DFT results

Calculations on tetragonal Au3Ag2 (I4/mmm, tetragonal) with r2SCAN (remark: doubtful) yield an electronic density of states near the Fermi level (within about 0.2 eV) of 0.222 states/eV per atom.
Calculations on cubic NbFe5 (F-43m, cubic) (at 6 GPa) with PBEsol yield an electronic density of states near the Fermi level (within about 0.2 eV) of 1.191 states/eV per atom, a spin polarization ratio near the Fermi energy of -41.19 % and a maximum site-projected spin moment of 2.641 Bohr magnetons.
Calculations on δ-WN (P-6m2, hexagonal) (+1.8% shear deformation between [1-100] and [11-20]) with r2SCAN yield an electronic density of states near the Fermi level (within about 0.2 eV) of 0.494 states/eV per atom, a Fermi-surface average of v_F of 7.362 10⁵ m/s, a strain energy of 2.623 meV per atom and a shear stress τ of 4.574 GPa.
With r2SCAN, we obtain for BaAg2P2 (I4/mmm) (on the lattice of BaCu2P2) an electronic density of states near the Fermi level (within about 0.2 eV) of 0.461 states/eV per atom, a direction-averaged Drude plasma frequency of 4.230 eV, a ħω_p,ab of 4.370 eV, a c-axis Drude plasma frequency of 3.933 eV, a (ρλ)_avg over directions of 14.78 10⁻¹⁶ Ω m² and a ρλ perpendicular to the c-axis of 14.09 10⁻¹⁶ Ω m².